{"compound": "reaction Mo(CH3NCH2)(N(CH3)2)* → Mo(N(CH3)2)* + CH3NCH2* on Mo/Si-terminated tetragonal MoSi2(110)", "method": "harmonic transition-state theory on rev-vdW-DF2", "remark": "this method missed its lab check on barriers; the saddle has no imaginary mode on a rigid slab; a much lower path may exist", "log₁₀ of the forward rate constant kf (s⁻¹) at 200 °C": -2.7, "log₁₀ of the forward rate constant kf (s⁻¹) at 300 °C": 0.1, "log₁₀ of the forward rate constant kf (s⁻¹) at 400 °C": 2.1, "log10 of the reverse reaction rate per site in s⁻¹ at unit coverages and 300 °C": 4.6}
{"compound": "reaction Ir(hfac)(CO)2* → Ir(CF3C(O)CC(CF3)O)(CO)2* + H* on Ir(111) precovered with 6.2 CH3 per nm²", "system": "1.61 nm² cell, hfac: hexafluoroacetylacetonate", "method": "harmonic transition-state theory on r²SCAN+rVV10//rev-vdW-DF2", "remark": "the same calculation in rev-vdW-DF2 missed its lab check on clean surfaces' barriers; the barrier may be too high, as the path starts above the reactants' lowest state; may be too fast, as any rise to the separated fragments isn't counted", "log₁₀ of the forward rate constant kf (s⁻¹) at 200 °C": -6.8, "log₁₀ of the forward rate constant kf (s⁻¹) at 300 °C": -3.5, "log₁₀ of the forward rate constant kf (s⁻¹) at 400 °C": -1.2, "log10 of the unblocked reaction probability per gas-surface encounter at 300 °C (no blocking by the layer)": -2.0}